| Crystal | Space group | System | Theory | Remark | Result |
|---|---|---|---|---|---|
| Mn0.75Sc0.25IrSi | #62 | statistically disordered mixed crystal | r2SCAN | - | average magnitude of the local Mn spin moment (atomic spheres) 3.88 Bohr magnetons; average magnitude of the local Ir spin moment (atomic spheres) 0.05 Bohr magnetons |
| GeAt4O12 | #2 | antisite Ge on the At sublattice, 2i, frac. coords. 0.01 0.72 0.33, atomic μ fixed by the host's decomposition phases | r2SCAN with HSE06 band edges | - | E_f(q = +1, EF = E_VBM) 2.08 eV; E_f(q = 0, EF = E_VBM) 3.47 eV; E_f(q = -1, EF = E_VBM) 3.56 eV; E_f(q = -2, EF = E_VBM) 5.79 eV; E_f(q = -3, EF = E_VBM) 8.12 eV |
| K2Na2IrO4 (potassium sodium iridium oxide) | #14 | (001)-oriented surface, outermost layer half a layer of K, subsurface O, Na2O, KIrO, O, O, KIrO, Na2O, O and 2 K, from the bulk band edges | HSE06 | - | E_vac − E_CBM 0.76 eV |
| Cs2Te2 (cesium telluride) | #55 | O at the Te position | r2SCAN+rVV10 with HSE06 band edges | further charges may be stable | (+1/0) thermodynamic transition level above the valence band edge 0.28 eV; (+1/0) thermodynamic transition level below the conduction band edge 1.55 eV |
| beta-Si3N4 | P63/m | C on Si's site next to Mg on Si's site | PBE0 | some electrons of C_Si–Mg_Si(-4) may be the host's own; C_Si–Mg_Si(-4) may not be converged | (−2/−4) thermodynamic transition level above the valence band edge 5.38 eV |
| Hf3P2 | Pnma | (100) surface, ending in Hf over P | r2SCAN | - | outward shift δz of outer Hf atoms with respect to mid-slab -0.20 Å |
| Sc3N2 | P-3m1 | (10-11) surface, ending in Sc over N | r2SCAN | - | surface formation energy 1.65 J m⁻² |
| Gd0.125Y0.875NbO4 | #15 | statistically disordered mixed crystal | r2SCAN | - | mixing energy per atom (ΔE_mix) 0.3 meV atom⁻¹; regular-solution coefficient of the mixing energy 0.017 eV per shared site; mass per unit volume 5.70 g/cc; relative volume deviation from Vegard's law 0.0 % |